Computed values

At the r²SCAN level, HfNbO4 (space group C2/m) shows a V/N of 13.8 Å3/atom.

According to EAM (force field), TiAl2 (space group Cmmm) (-2.4% biaxial strain in the (001) plane) has a softest optical mode frequency at q = 0 (negative if unstable) of 200.3 cm^-1.

At the MACE-MPA-0 (machine-learned potential) level, trigonal Co2NiRh (space group P3m1) shows a Voigt–Reuss–Hill shear modulus of 97.84 GPa, a Young's modulus (Voigt–Reuss–Hill average) of 254.5 GPa, an elastic stiffness coefficient c11 of 369.8 GPa, an elastic stiffness coefficient c12 of 161.3 GPa, an elastic stiffness coefficient c13 of 117.8 GPa and an elastic stiffness coefficient c33 of 381.4 GPa.

According to GGA-PBEsol, trigonal AlIn5Pt3 (space group P3m1) has a V/N of 20.9 Å3/atom.

According to SCAN, tetragonal AlO6ScY2 (space group P4/mmm) (same cell size and shape as La2ScAlO6) has a calculated E_g^dir of 2.875 eV.

At the HSE06@PBE level, SnZnS2 (space group P-6m2) shows a calculated energy gap of 1.23 eV.

According to PET-OMat-S+D3(BJ) (machine-learned potential), rhombohedral MgSe2Sr (space group R-3m) has a K_0 of 54 GPa.

According to PET-OMAD-S (machine-learned potential), rhombohedral B2NP (space group R-3m) has a V/N of 7.6 Å3/atom.

At the r²SCAN level, monoclinic LaO7ScSi2 (space group C2) shows a shortest bond length from O to its first coordination sphere of 1.615 angstrom and a maximum distance from O to its first-shell neighbors of 1.671 angstrom.

At the GGA-PBEsol level, hexagonal BaBiHg (space group P-6m2) shows a softest optical mode frequency at q = 0 (negative if unstable) of -44.28 cm^-1.

According to GGA-PBEsol, monoclinic GeSi3Ti3Zr (space group Pm) (under biaxial strain of +1.6% in the (001) plane, other dimensions fixed) has a calculated energy gap of 0.00 eV.

According to r²SCAN, tetragonal BaCaHf2O6 (space group I-42m) (same cell size and shape as SrCaHf2O6) (remark: doubtful) has a harmonic mean of the directional hole effective masses of 1.288 m0.